First-principles data

Within r2SCAN+D3(BJ), S substituting for As (site 1 of 2) in Ga3NPAs (Cm) (1 in 6) is found to have a N(E) within ~0.4 eV of E<sub>F</sub> of 0.086 states/eV per atom.

Within r²SCAN, Ni<sub>3</sub>Ge<sub>4</sub> (C2/m) is found to have a N(E) within ~0.4 eV of E<sub>F</sub> of 0.355 states/eV per atom.

Within WC, Ti<sub>3</sub>NbGe<sub>5</sub>Si<sub>3</sub> (P2) is found to have a N(E) within ~0.4 eV of E<sub>F</sub> of 0.321 states/eV per atom.

A Zn substitutional on Cu (ZnCu) (site 2 of 4) in Y<sub>3</sub>Cu<sub>8</sub>Ga (Cm) (1 out of 24) was studied in GGA-PBEsol, where its N(E) within ~0.4 eV of E<sub>F</sub> equals 0.537 states/eV per atom.

Within rev-vdW-DF2, a W substitutional on Mo (WMo) in NbMoS<sub>2</sub>Se<sub>2</sub> (P-6m2) (1 out of 4) is found to have a N(E) within ~0.4 eV of E<sub>F</sub> of 0.500 states/eV per atom.

Within GGA-PBEsol, a Mg substitutional on In (MgIn) in Pd<sub>2</sub>InSb (P-6m2) (1 out of 8) is found to have a N(E) within ~0.4 eV of E<sub>F</sub> of 0.461 states/eV per atom.

MnAg8Cu2 (C2/m) was studied in vdW-DF2, where its N(E) within ~0.4 eV of E<sub>F</sub> equals 0.342 states/eV per atom, its spin polarisation of the electronic states near the Fermi level equals -20.63 % and its maximum site-projected spin moment equals 3.772 μ_B.

Within r2SCAN+SOC, a neutral Hf interstitial in Hf2Ta2C3 (R3m) (28-atom cell) (remark: doubtful: the average over energy may be far from the value at the Fermi level itself, and can even change the other way) is found to have a N(E) within ~0.4 eV of E<sub>F</sub> of 0.391 states/eV per atom.

Within MS-PBEl, a Pt substitutional on Cu (PtCu) in TiCu<sub>2</sub>Al (P6<sub>3</sub>/mmc) (1 out of 16) is found to have a N(E) within ~0.4 eV of E<sub>F</sub> of 0.444 states/eV per atom.

Rh<sub>2</sub>CuSi (Fm-3m) was studied in optB88-vdW, where its N(E) within ~0.4 eV of E<sub>F</sub> equals 0.457 states/eV per atom.

Within WC, NbWMo<sub>2</sub>Si<sub>2</sub>Ge<sub>6</sub> (Imm2) is found to have a N(E) within ~0.4 eV of E<sub>F</sub> of 0.300 states/eV per atom.

W substituting for Ta in TaRhAl2 (P4/mmm) (1 in 8) was studied in HSE12, where its N(E) within ~0.4 eV of E<sub>F</sub> equals 0.227 states/eV per atom.

Within r2SCAN+SOC, Au<sub>4</sub>CuSn<sub>3</sub> (P-6m2) is found to have a N(E) within ~0.4 eV of E<sub>F</sub> of 0.390 states/eV per atom.

Within WC, a Be substitutional on Sn (BeSn) in A15 Ta<sub>3</sub>Sn (dopant: Be, 25%) (remark: doubtful: the average over energy may be far from the value at the Fermi level itself, and can even change the other way) is found to have a N(E) within ~0.4 eV of E<sub>F</sub> of 1.032 states/eV per atom.

Within rVV10, a Nb substitutional on Ta (NbTa) in Ta<sub>2</sub>CSb<sub>2</sub> (R-3m) (1 out of 14) is found to have a N(E) within ~0.4 eV of E<sub>F</sub> of 0.478 states/eV per atom.

Within WC, an O substitutional on P (OP) in NiAs-type aluminum monophosphide (1 out of 24) (remark: doubtful) is found to have a N(E) within ~0.4 eV of E<sub>F</sub> of 0.154 states/eV per atom.

As substituting for Ge in Co3Ga2Ge (Cmmm) (1 in 4) was studied in GGA-PBEsol, where its N(E) within ~0.4 eV of E<sub>F</sub> equals 0.571 states/eV per atom, its spin polarisation of the electronic states near the Fermi level equals 10.24 %, its total magnetic moment per cell equals 6.573 μ_B and its maximum site-projected spin moment equals 0.610 μ_B.

A neutral C vacancy in NbMo3C2N2 (P-6m2) (32-atom cell) was studied in HISS, where its N(E) within ~0.4 eV of E<sub>F</sub> equals 0.223 states/eV per atom.

Within GGA-PBEsol, V3Mo5N8 (P2/m) is found to have a N(E) within ~0.4 eV of E<sub>F</sub> of 0.375 states/eV per atom.

A Co substitutional on Pd (CoPd) (site 1 of 2) in D024 TiPd<sub>3</sub> (1 out of 36) was studied in r²SCAN, where its N(E) within ~0.4 eV of E<sub>F</sub> equals 0.346 states/eV per atom.

Within HSE, a Hf substitutional on Nb (HfNb) in NbRh (P4/mmm) (1 out of 16) is found to have a N(E) within ~0.4 eV of E<sub>F</sub> of 0.682 states/eV per atom.

Within SOGGA, MnGaGe (P4/nmm) is found to have a N(E) within ~0.4 eV of E<sub>F</sub> of 0.579 states/eV per atom, a spin polarisation of the electronic states near the Fermi level of -41.36 % and a maximum site-projected spin moment of 1.725 μ_B. In experiments on it, the ordered moment is 1.66 μB (Cu2Sb type, for Mn, M(I) site).

Within r2SCAN+SOC, Sc<sub>2</sub>Pd<sub>4</sub>ZnIn (R-3m) is found to have a N(E) within ~0.4 eV of E<sub>F</sub> of 0.510 states/eV per atom.

Within GGA-PBEsol, filled skutterudite Co<sub>4</sub>SnSb<sub>12</sub> is found to have a N(E) within ~0.4 eV of E<sub>F</sub> of 0.356 states/eV per atom.